{"compound": "Al0.63Zr0.27Hf0.1O1.685 glass", "method": "r2SCAN meta-GGA", "remark": "a learned potential made the glass", "static dielectric constant": 13.801}
{"compound": "As25Ge24Te51 glass", "method": "r2SCAN meta-GGA", "remark": "a learned potential made the glass", "static dielectric constant": 22.867}
{"compound": "Si0.68Zn0.32O1.68 glass", "method": "r2SCAN meta-GGA", "remark": "a learned potential made the glass", "static dielectric constant": 5.621}
{"compound": "amorphous Al73Ba20Hf7 oxide", "method": "r2SCAN meta-GGA", "remark": "a learned potential made the glass", "static dielectric constant": 9.986}
{"compound": "As5Se46Te49 glass", "method": "r²SCAN+rVV10", "remark": "a learned potential made the glass", "static dielectric constant": 29.0}
{"compound": "amorphous Ge53Zr26Ti16Pb5 oxide", "method": "r2SCAN meta-GGA", "remark": "a learned potential made the glass", "static dielectric constant": 13.260}
{"compound": "Si0.53Ca0.27Al0.2OxNy glass (N/(N+O) = 0.23)", "method": "r2SCAN meta-GGA", "remark": "a learned potential made the glass", "static dielectric constant": 8.662}
{"compound": "Al0.49Ca0.21Ge0.16Si0.14O1.545 glass", "method": "r2SCAN meta-GGA", "remark": "a learned potential made the glass", "static dielectric constant": 8.311}
{"compound": "amorphous Si75N25 at 2.448 g/cm³", "method": "r2SCAN meta-GGA", "remark": "a learned potential made the glass", "static dielectric constant": 13.182}
{"compound": "Hf0.68Al0.19Si0.13O1.905 glass", "method": "r2SCAN meta-GGA", "remark": "a learned potential made the glass", "static dielectric constant": 14.510}
{"compound": "Zn0.69In0.16Mg0.15O1.08 glass", "method": "r2SCAN meta-GGA", "remark": "a learned potential made the glass", "static dielectric constant": 11.902}
{"compound": "Al0.88Si0.12OxNy glass (N/(N+O) = 0.16)", "method": "r2SCAN meta-GGA", "remark": "a learned potential made the glass", "static dielectric constant": 8.403}
{"compound": "Ta0.51Ti0.28Al0.16Nb0.05O2.2 glass", "method": "r2SCAN meta-GGA", "remark": "a learned potential made the glass", "static dielectric constant": 18.522}
{"compound": "B0.49Si0.4P0.11O1.81 glass", "method": "r2SCAN meta-GGA", "remark": "a learned potential made the glass", "static dielectric constant": 3.908}
{"compound": "Hf0.91Lu0.09O1.955 glass", "method": "r2SCAN meta-GGA", "remark": "a learned potential made the glass", "static dielectric constant": 17.988}
{"compound": "Al0.6Hf0.26Sr0.14O1.56 glass", "method": "r2SCAN meta-GGA", "remark": "a learned potential made the glass", "static dielectric constant": 10.830}